According to r2SCAN meta-GGA, Hf_La (6-fold site) in La4Ti3O12 in R-3 (1 in 8) has a M_tot per cell of 1 μ_B and a maximum atom-resolved spin moment of 0.275 μ_B.
According to GGA-PBE, Se_Cl in CdCl2-type NiCl2 (under -4.5% of biaxial strain in the (0001) plane, 7.14% Se) has a M_tot per cell of 13 μ_B and a maximum atom-resolved spin moment of 1.442 μ_B.